Within hybrid DFT (HSE06), Ag2In2GeSe6 in Cc, no. 9 is found to have a ΔHf of -0.48 eV/atom.